Computed values

amorphous oxide of In and Zn in the atomic ratio 1:5, Zn atom (bonded to 4 O; 3.15 Å from the defect) at interstitial H (charge +1; as a hydroxyl; nearest metals Zn at 2.4 Å, Zn at 2.4 Å, Zn at 2.5 Å, Zn at 2.8 Å and Zn at 2.8 Å) | r2SCAN (remark: such values missed their lab check; a learned potential made the glass) | ⁶⁷Zn quadrupole coupling C_Q (eQV_zz/h): -26.3 MHz | EFG asymmetry parameter η: 0.65
amorphous oxide of Ga and Zn in the atomic ratio 1:1, Zn atom (bonded to 4 O; 3.49 Å from the defect) at an O vacancy holding one H (charge -1; as H on metal; the missing O was bonded to 2 Ga and 1 Zn; nearest metals Ga at 1.2 Å, Ga at 1.7 Å, Zn at 2.7 Å, Ga at 3.5 Å and Zn at 3.6 Å) | HSE06 on r2SCAN geometries (remark: such values missed their lab check; a learned potential made the glass; metals trap two of the electrons) | ⁶⁷Zn quadrupole coupling C_Q (eQV_zz/h): 18.0 MHz
amorphous In-Zn oxide (In:Zn = 1:3), Zn atom (bonded to 4 O; 3.82 Å from the defect) at an O vacancy (charge 0; the missing O was bonded to 1 In and 3 Zn; nearest metals Zn at 1.8 Å, Zn at 1.9 Å, In at 2.2 Å, Zn at 2.8 Å and Zn at 3.4 Å) | LAK on r2SCAN geometries (remark: such values missed their lab check; a learned potential made the glass) | ⁶⁷Zn quadrupole coupling C_Q (eQV_zz/h): 22.2 MHz
amorphous oxide of In and Zn in the atomic ratio 2:1, Zn atom (bonded to 4 O at 1.94 to 2.18 Å), defect-free, quenched sample 6 | HSE06 on r2SCAN geometries (remark: such values missed their lab check; a learned potential made the glass) | ⁶⁷Zn quadrupole coupling C_Q (eQV_zz/h): 27.9 MHz
amorphous oxide of In and Zn in the atomic ratio 1:2, Zn atom (bonded to 5 O; 3.44 Å from the defect) at interstitial H (charge +1; as a hydroxyl; nearest metals Zn at 2.5 Å, Zn at 2.6 Å, Zn at 2.6 Å, Zn at 2.7 Å and Zn at 2.9 Å) | LAK on r2SCAN geometries (remark: such values missed their lab check; a learned potential made the glass) | ⁶⁷Zn quadrupole coupling C_Q (eQV_zz/h): -11.9 MHz
In-Ga-Zn oxide (amorphous, 4:2:3 metal atomic ratio), Zn atom (bonded to 5 O; 3.94 Å from the defect) at an O vacancy with one H 3.7 Å away (charge -1; as H on metal; the missing O was bonded to 1 In, 1 Ga and 2 Zn; the metals nearest to the vacant site are Zn at 1.6 Å, In at 2.0 Å, In at 2.2 Å, Zn at 2.3 Å and Ga at 3.0 Å) | r2SCAN (remark: such values missed their lab check; a learned potential made the glass; it may ionize in a larger cell; metals trap two of the electrons, and in HSE06 such forms are almost never as stable as charge +1) | ⁶⁷Zn quadrupole coupling C_Q (eQV_zz/h): 13.5 MHz | EFG asymmetry parameter η: 0.68
amorphous oxide of Ga and Zn in the atomic ratio 5:1, Zn atom (bonded to 4 O at 1.92 to 2.24 Å), defect-free, quenched sample 4 | HSE06 on r2SCAN geometries (remark: such values missed their lab check; a learned potential made the glass; the sign means little, as η is near 1) | ⁶⁷Zn quadrupole coupling C_Q (eQV_zz/h): -20.9 MHz
In-Ga-Zn oxide (amorphous, 2:1:3 metal atomic ratio), Zn atom (bonded to 4 O; 3.87 Å from the defect) at an O vacancy (charge 0; the missing O was bonded to 2 In and 2 Zn; nearest metals Zn at 1.4 Å, In at 1.8 Å, Zn at 1.9 Å, In at 2.5 Å and In at 3.5 Å) | HSE06 on r2SCAN geometries (remark: such values missed their lab check; a learned potential made the glass) | ⁶⁷Zn quadrupole coupling C_Q (eQV_zz/h): 24.5 MHz
In-Ga-Zn oxide (amorphous, 5:1:6 metal atomic ratio), Zn atom (bonded to 4 O; 3.65 Å from the defect) at an O vacancy holding one H (charge +1; as H on metal; the missing O was bonded to 2 In and 2 Zn; nearest metals In at 1.8 Å, In at 2.1 Å, Zn at 2.4 Å, Zn at 2.7 Å and Zn at 2.9 Å) | r2SCAN (remark: such values missed their lab check; a learned potential made the glass; includes a lasting rearrangement of the glass) | ⁶⁷Zn quadrupole coupling C_Q (eQV_zz/h): -20.5 MHz | EFG asymmetry parameter η: 0.79
amorphous oxide of Ga and Zn in the atomic ratio 1:2, Zn atom (bonded to 5 O at 1.97 to 2.30 Å), defect-free, quenched sample 5 | r2SCAN (remark: such values missed their lab check; a learned potential made the glass) | ⁶⁷Zn quadrupole coupling C_Q (eQV_zz/h): -15.3 MHz | EFG asymmetry parameter η: 0.77
amorphous In-Ga-Zn oxide (In:Ga:Zn = 1:1:4), Zn atom (with a share of the trapped electrons; neighbours O at 2.03, 2.03 and 2.04 Å; nearest metal Zn at 2.67 Å; 1.66 Å from the defect) at an O vacancy with one H 3.4 Å away (charge -1; as H on metal; the missing O was bonded to 1 Ga and 2 Zn; the metals nearest to the vacant site are Zn at 1.6 Å, Zn at 1.7 Å, Zn at 2.1 Å, Zn at 2.2 Å and Zn at 3.3 Å) | r2SCAN (remark: such values missed their lab check; a learned potential made the glass; it may ionize in a larger cell; metals trap two of the electrons, and in HSE06 such forms are almost never as stable as charge +1; includes a lasting rearrangement of the glass) | ⁶⁷Zn quadrupole coupling C_Q (eQV_zz/h): 18.9 MHz | EFG asymmetry parameter η: 0.18
In-Ga-Zn oxide (amorphous, 1:3:2 metal atomic ratio), Zn atom (bonded to 5 O; 3.30 Å from the defect) at an O vacancy (charge +2; the missing O was bonded to 2 Ga and 1 Zn; nearest metals Ga at 1.9 Å, Zn at 2.1 Å, Ga at 2.6 Å, Ga at 3.2 Å and Zn at 3.3 Å) | r2SCAN (remark: such values missed their lab check; a learned potential made the glass; the sign means little, as η is near 1) | ⁶⁷Zn quadrupole coupling C_Q (eQV_zz/h): -11.0 MHz | EFG asymmetry parameter η: 0.95
a-InGaZnO4 (low density, 4.75 g/cc), Zn atom (bonded to 4 O; 3.07 Å from the defect) at an O vacancy holding one H (charge -1; as H on metal; the missing O was bonded to 3 In; nearest metals In at 1.7 Å, In at 1.7 Å, In at 2.2 Å, Zn at 3.1 Å and Zn at 3.3 Å) | LAK on r2SCAN geometries (remark: such values missed their lab check; a learned potential made the glass; it may ionize in a larger cell; metals trap two of the electrons, and in HSE06 such forms are almost never as stable as charge +1) | ⁶⁷Zn quadrupole coupling C_Q (eQV_zz/h): 10.8 MHz
In-Ga-Zn oxide (amorphous, 3:2:1 metal atomic ratio), Zn atom (bonded to 4 O at 1.92 to 1.96 Å), defect-free, quenched sample 7 | r2SCAN (remark: such values missed their lab check; a learned potential made the glass) | ⁶⁷Zn quadrupole coupling C_Q (eQV_zz/h): 7.9 MHz | EFG asymmetry parameter η: 0.75
In-Ga-Zn oxide (amorphous, 10:1:1 metal atomic ratio), Zn atom (bonded to 5 O; to 4 O without the defect; 3.84 Å from the defect) at interstitial H (charge -1; as a hydroxyl; nearest metals In at 2.5 Å, In at 2.6 Å, In at 2.7 Å, In at 2.7 Å and In at 3.0 Å) | HSE06 on r2SCAN geometries (remark: such values missed their lab check; a learned potential made the glass; it may ionize in a larger cell; metals trap two of the electrons, and in HSE06 such forms are almost never as stable as charge +1; includes a lasting rearrangement of the glass) | ⁶⁷Zn quadrupole coupling C_Q (eQV_zz/h): -9.9 MHz
In-Ga-Zn oxide (amorphous, 4:1:1 metal atomic ratio), Zn atom (bonded to 4 O; 2.46 Å from the defect) at an O vacancy holding two H (charge +2; as one H on metal and a hydroxyl; the missing O was bonded to 3 In and 1 Zn; nearest metals In at 2.1 Å, In at 2.3 Å, Zn at 2.3 Å, In at 2.6 Å and Ga at 3.3 Å) | LAK on r2SCAN geometries (remark: such values missed their lab check; a learned potential made the glass; the sign means little, as η is near 1) | ⁶⁷Zn quadrupole coupling C_Q (eQV_zz/h): 19.5 MHz